First-principles data

Formula & Case & Theory & Remark & Result \\
\hline
SiH3Cl* → SiH3* + Cl* over Si-terminated NbSi2(10-12) in the presence of 3.9 N(CH3)2 per nm² & lateral cell area: 1.53 nm² & RPBE//rev-vdW-DF2 & not checked against measurements; an adsorbed state may be short-lived; the surface itself rearranges & reaction energy (each species adsorbed separately) 0.33 eV \\
α-cristobalite SiO2(101) with 4.9 single silanols per nm² & band of the Si-O stretch of OH bonded to Si (the higher in wavenumber of 2 such; one mode per cell) at the reacting site before the step Zn-O-H* + Hf(NMe2)4 → Zn-O-Hf(NMe2)3* + HNMe2 (earlier: ZnMe2 binds at O-H and loses Me as CH4, then H2O replaces the grafted group's Me with OH, releasing CH4), 1.6 nm² cell & r²SCAN+rVV10 & - & mean length of the stretching bonds 1.609 Å; Cartesian force constant between the bond's two atoms (along the bond) 29.0 eV/Å² \\